{"compound": "Sc5MgAl4", "space_group": "P4/mmm", "method": "DFT (r2SCAN)", "B0 [GPa]": 74}
{"compound": "Hf5BN3", "space_group": "R-3m", "method": "r2SCAN, with faces that a learned potential relaxed and DFT didn't", "formation energy of a 5 nm nanoparticle from MLIP-relaxed slabs (no DFT relaxation) [eV/atom]": -1.141}
{"compound": "Ta6W5Sn2", "space_group": "P4/mmm", "method": "DFT (r2SCAN)", "shear modulus of elasticity [GPa]": 60, "E-modulus [GPa]": 162}
{"compound": "Ni3OsAs4Se4", "space_group": "P1", "system": "(001) slab, nonmagnetic calculation", "method": "DFT (r2SCAN)", "surface energy σ [J m⁻²]": 0.7}
{"compound": "TiSi3C4", "space_group": "R3m", "method": "DFT (r2SCAN)", "E_form [eV/atom]": -0.3}
{"compound": "Pb6S5", "space_group": "C2/m", "method": "HSE06 with spin-orbit coupling", "computed band gap [eV]": 0.0}
{"compound": "alumotantite (AlTaO4)", "method": "hybrid DFT (HSE06)", "computed lowest direct bandgap [eV]": 5.07, "computed band gap with SOC [eV]": 5.01, "theoretical density [g/cc]": 7.55, "energy relative to competing phases [meV atom⁻¹]": 13, "observed": "density = 7.47 g/cm³ (alumotantite)"}
{"compound": "CaNiO3", "space_group": "Pnma", "system": "(120) surface, no spin", "method": "DFT (r2SCAN)", "remark": "may be polar", "surface energy σ [J m⁻²]": 1.4}
{"compound": "Li3NbMo2Se4", "space_group": "P-1", "method": "r2SCANh", "E_form [eV/atom]": -1.0}
{"compound": "RhPtGa", "space_group": "Pnma", "method": "DFT (r2SCAN)", "shear modulus of elasticity [GPa]": 69, "E-modulus [GPa]": 188}
{"compound": "HfPt5Zn", "space_group": "P4/mmm", "system": "(113) surface", "method": "DFT (r2SCAN)", "vacuum work function [eV]": 4.9}
{"compound": "Na3MnO4", "space_group": "Pmn21", "method": "DFT (r2SCAN)", "computed lowest direct bandgap [eV]": 1.88}
{"compound": "Cd2NF", "space_group": "I4_1/amd", "method": "HSE06+D3", "volume [Å³ per atom]": 14}
{"compound": "CoPt2", "space_group": "P-3m1", "method": "DFT (r2SCAN)", "remark": "the magnetic order is undecided", "magnetic moment [μ_B/atom]": 0.9}
{"compound": "pyrochlore La2Sn2O7", "method": "hybrid DFT (HSE06)", "computed band gap [eV]": 4.4, "observed": "band gap = 4.5 eV (pyrochlore)"}
{"compound": "BaPt50", "space_group": "I4/m", "method": "DFT (r2SCAN)", "theoretical density [g/cc]": 20.60, "energy relative to competing phases [meV atom⁻¹]": 93, "cohesive energy (E_coh) [eV/atom]": 5.58, "electronic density of states at the Fermi level N(EF) [per eV per atom]": 1.60}